crystal, symmetry, case, functional, remark, result
CdMgSSe, No. 156, -, HISS, -, calculated width of the largest electronic gap close to E_F 3.225 eV; calculated energy gap between occupied and unoccupied states 3.225 eV
potassium hexafluoroplatinate(V) (KPtF₆), No. 148, -, DFT (LDA), doubtful: it includes the strain energy of another functional's geometry, enthalpy of formation -2.04 eV/atom
Al₂CoNi₂Pt, No. 99, -, DFT-HSE06, doubtful: it includes the strain energy of another functional's geometry, enthalpy of formation -0.50 eV/atom
TiBi2, Fddd, "(100) surface, 4.3 Å film", DFT-PBEsol, doubtful, density of electronic states g(E) within roughly 0.2 eV on either side of the Fermi level 0.869 states/eV per atom